Computed values

Q: What does PET-OMat-S (machine-learned potential) give for a neutral N vacancy in Al3BN2P2 (P-4m2) (64-atom cell, from the pure elements)?
A: The energy of formation is 4.4 eV.